First-principles data

* NaTlO2 (R-3m): r²SCAN+rVV10 density 8.14 g/cm³, energy above competing phases -162 meV/atom, cohesive energy 3.56 eV/atom
* CrCuAs$_2$Se$_6$ (C2): r²SCAN+rVV10 density 5.30 g/cm³, energy above competing phases 113 meV/atom, cohesive energy 3.25 eV/atom
* Zn$_9$Cu$_2$Nd (I4$_1$/amd): DFT-r2SCAN density 7.93 g/cm³, energy above competing phases -32 meV/atom, states at Fermi level 0.23 per eV per atom
* Fe3AlSi2 (P4/mmm): DFT-r2SCAN density 6.58 g/cm³, energy above competing phases 18 meV/atom, cohesive energy 4.76 eV/atom, states at Fermi level 0.51 per eV per atom
* Zr$_7$N$_8$ (Fm-3m): DFT-r2SCAN density 6.57 g/cm³, energy above competing phases 22 meV/atom, cohesive energy 7.08 eV/atom, states at Fermi level 0.19 per eV per atom
* W3Ru5B2 (P4/mbm): DFT-r2SCAN density 13.98 g/cm³, energy above competing phases 82 meV/atom, cohesive energy 6.88 eV/atom, states at Fermi level 0.79 per eV per atom
* V$_5$Ca$_3$O$_{12}$ (R-3c): r²SCAN+U density 3.93 g/cm³, energy above competing phases -1 meV/atom
* Er$_3$TlTe$_2$ (C2/m): r²SCAN+rVV10 density 9.37 g/cm³, energy above competing phases 12 meV/atom, states at Fermi level 0.23 per eV per atom
* SrZnBi2 (I4/mmm): DFT-PBEsol density 8.35 g/cm³, energy above competing phases 38 meV/atom, states at Fermi level 0.26 per eV per atom
* GaFe$_3$Si$_2$ (P6/mmm): DFT-r2SCAN density 6.01 g/cm³, energy above competing phases 15 meV/atom, cohesive energy 4.57 eV/atom, states at Fermi level 0.26 per eV per atom
* wurtz-stannite MgCu$_2$SiS$_4$: r²SCAN+rVV10 density 3.46 g/cm³, energy above competing phases 9 meV/atom, cohesive energy 4.25 eV/atom; vs experiment: density = 3.392 g/cm³ (orthorhombic, from X-ray cell)
* NbWS4 (Pmmn): rev-vdW-DF2 density 6.00 g/cm³, energy above competing phases 9 meV/atom, states at Fermi level 0.43 per eV per atom
* orthorhombic barium pyrophosphate: r²SCAN+rVV10 density 4.17 g/cm³, energy above competing phases -13 meV/atom, cohesive energy 5.92 eV/atom; vs experiment: density = 3.9 g/cm³ (orthorhombic, 293 K)
* bismuth sulfate (C2/c): r²SCAN+rVV10 density 4.96 g/cm³, energy above competing phases -34 meV/atom, cohesive energy 4.37 eV/atom; vs experiment: Bi2(SO4)3 (phase not stated): density = 5.08 g/cm³
* ZnIn2TeS3 (P2/m): r²SCAN+rVV10 density 4.85 g/cm³, energy above competing phases 44 meV/atom, cohesive energy 3.38 eV/atom
* VCa$_{11}$Sr$_4$O$_{16}$ (I4/mmm): r²SCAN0 density 3.99 g/cm³, energy above competing phases 58 meV/atom